r2SCAN gives Sr5As3O12F [P63/m] a highest polar longitudinal optical phonon frequency of 877 cm⁻¹.
r2SCAN and r2SCAN+rVV10 gives Ag2BaGeSe2S2 [C2] a highest polar longitudinal optical phonon frequency of 399 cm⁻¹.
r2SCAN predicts that CuYSe2 [P3m1] has a highest polar longitudinal optical phonon frequency of 246 cm⁻¹.
r2SCAN and r2SCAN+rVV10 predicts that SnMg2SiAs4 [I-4] has a highest polar longitudinal optical phonon frequency of 397 cm⁻¹.
r2SCAN+U and HSE06 predicts that CaV2O10P2 [Fdd2] has a highest polar longitudinal optical phonon frequency of 1159 cm⁻¹.
r2SCAN and r2SCAN+rVV10 predicts that GeSbF5 [P1] has a highest polar longitudinal optical phonon frequency of 613 cm⁻¹.
r2SCAN predicts that Ba(PF6)F [P-1] has a highest polar longitudinal optical phonon frequency of 915 cm⁻¹.
r2SCAN gives Li9NS3 [Pm-3m] a highest polar longitudinal optical phonon frequency of 559 cm⁻¹.
r2SCAN+U predicts that La2ZnNiO6 [R-3] has a highest polar longitudinal optical phonon frequency of 656 cm⁻¹.
r2SCAN and r2SCAN+rVV10 gives AgBaSb [P-6m2] a highest polar longitudinal optical phonon frequency of 160 cm⁻¹.
r2SCAN+U and HSE06 gives Mn6O7F5 [Cm] a highest polar longitudinal optical phonon frequency of 832 cm⁻¹.
r2SCAN predicts that Ba8Al10O5(BO3)12 [P-1] has a highest polar longitudinal optical phonon frequency of 1421 cm⁻¹.
r2SCAN predicts that CdCu2SiTeS3 [Cm] has a highest polar longitudinal optical phonon frequency of 505 cm⁻¹.
r2SCAN and r2SCAN+rVV10 gives BiAgSrS3 [P21/m] a highest polar longitudinal optical phonon frequency of 274 cm⁻¹.
r2SCAN and r2SCAN+rVV10 gives GaInMgSe4 [I-4] a highest polar longitudinal optical phonon frequency of 312 cm⁻¹.
r2SCAN+U and HSE06 gives VMg6CaO8 [P4/mmm] a highest polar longitudinal optical phonon frequency of 724 cm⁻¹.
r2SCAN and HSE06 gives Ca3CrN3 [Cmcm] a highest polar longitudinal optical phonon frequency of 870 cm⁻¹.
r2SCAN and r2SCAN+rVV10 predicts that ZnTmCsSe3 [Cmcm] has a highest polar longitudinal optical phonon frequency of 249 cm⁻¹.
r2SCAN gives ZrSr2O4 [Pbam] a highest polar longitudinal optical phonon frequency of 629 cm⁻¹.
r2SCAN gives TiCs2Ge3O9 [P63/m] a highest polar longitudinal optical phonon frequency of 891 cm⁻¹.
r2SCAN and HSE06 predicts that Ca2N2S [C2/c] has a highest polar longitudinal optical phonon frequency of 442 cm⁻¹.
r2SCAN gives Ti3HfO8 [P-1] a highest polar longitudinal optical phonon frequency of 842 cm⁻¹.
r2SCAN and HSE06 predicts that Dy2CuS2O14Te2 [P-1] has a highest polar longitudinal optical phonon frequency of 1252 cm⁻¹.
r2SCAN predicts that BiCaO2Cl [P21/m] has a highest polar longitudinal optical phonon frequency of 621 cm⁻¹.